First-principles data

When a N$_{\mathrm{O}}$ center (site 3 of 3) in Ta$_{2}$O$_{5}$ (space group Cmmm) (site fraction 1/20) is calculated with DFT-r2SCAN, the substitution energy is 4.70 eV. We ran DFT-r2SCAN on Sn substituting for Sb in Al4SbAs3 (space group P-43m) (1 in 4) (remark: doubtful) and found that its substitution energy is 1.76 eV. When a Mn$_{\mathrm{Fe}}$ center in LiFeP (space group P4/nmm) (site fraction 1/8) is calculated with BLYP (remark: doubtful: it includes the strain energy of another functional's geometry), the substitution energy is 0.18 eV. When a Mo$_{\mathrm{W}}$ center in WTeO$_{6}$ (space group R-3) (+1% biaxial strain in the (0001) plane (indexed on the ordered cell), 1 in 4) is calculated with DFT-PBE (remark: doubtful), the substitution energy is 1.00 eV. We ran DFT (LDA) on Pb substituting for Sb in Ge2InSbSe5 (space group P3m1) (1 in 4) (remark: doubtful: it includes the strain energy of another functional's geometry) and found that its substitution energy is -0.82 eV. When B substituting for C in Zr2CN (space group R-3m) (1 in 7) is calculated with DFT-PBE (remark: doubtful: it includes the strain energy of another functional's geometry), the substitution energy is 0.93 eV. When a Br$_{\mathrm{S}}$ center (next to 3 W) in NbWS$_{4}$ (space group P-6m2) (site fraction 1/16) is calculated with MACE-MPA-0 (machine-learned potential) (remark: doubtful: it includes the strain energy of another functional's geometry), the substitution energy is 1.30 eV. When a C$_{\mathrm{N}}$ center in In$_{2}$NAs (space group R3m) (-2% biaxial strain in the (0001) plane (indexed on the ordered cell), 1 in 7) is calculated with DFT-r2SCAN, the substitution energy is 1.36 eV. We ran DFT-PBE on Pd substituting for Pt (site 2 of 3) in Pt3NiAl6 (space group P3m1) (1 in 9) (remark: doubtful: it includes the strain energy of another functional's geometry) and found that its substitution energy is 0.59 eV. We ran DFT-PBEsol on Co substituting for Ni in HfNi2Si2 (space group I4/mmm) (1 in 10) and found that its substitution energy is 0.13 eV. When an Al$_{\mathrm{Mg}}$ center (site 2 of 2) in ordered Cd$_{0.25}$Mg$_{0.75}$O (space group P-4m2) (site fraction 1/12) is calculated with DFT (LDA) (remark: doubtful: it includes the strain energy of another functional's geometry), the substitution energy is -1.13 eV. We ran DFT-r2SCAN on a C$_{\mathrm{P}}$ center in K$_{4}$PCl (space group R-3m) (site fraction 1/4) and found that its substitution energy is 5.83 eV.